gallium antimonide, (11-20) surface slab, approximately 8 Å thick, with P on the outermost Sb sites / DFT (LDA) / conduction band minimum below the vacuum level: 4.3 eV
Ge4SSe3, 2D sheet / HSE03 / conduction band minimum below the vacuum level: 3.1 eV
2H-copper gallium oxide [P6_3/mmc, No. 194], (10-10) facet, 7.6 Å thick film / B3LYP+D4 / conduction band minimum below the vacuum level: 3.3 eV
wulfenite (lead molybdate), (001) facet, 9.0 Å thick film / HSE06@PBE / conduction band minimum below the vacuum level: 3.9 eV
WMo2S6, 2D sheet / DFT (LDA) / conduction band minimum below the vacuum level: 4.5 eV
YAl3N4 [P3m1, No. 156], (11-20) facet, 8.2 Å thick film / DFT (PBEsol) / conduction band minimum below the vacuum level: 2.4 eV
niobium pentoxide, 2D sheet / DFT (PBE) / conduction band minimum below the vacuum level: 6.4 eV
double perovskite cesium sodium indium chloride, (110) facet, 11.1 Å thick film / DFT (r2SCAN) / conduction band minimum below the vacuum level: 3.6 eV
CsKF2 [P4/mmm], (110) surface, 11.7 Å film / SCAN / conduction band minimum below the vacuum level: 0.4 eV
GaAlSbAs [R3m], (11-20) surface, 8.3 Å film / WC / conduction band minimum below the vacuum level: 4.1 eV
orthorhombic palladium disulfide, 2D sheet, 2L / optB88-vdW / conduction band minimum below the vacuum level: 4.8 eV
GaAl2AsSb2 [P3m1, No. 156], (11-20) facet, 4.3 Å thick film / DFT (PBE) / conduction band minimum below the vacuum level: 3.7 eV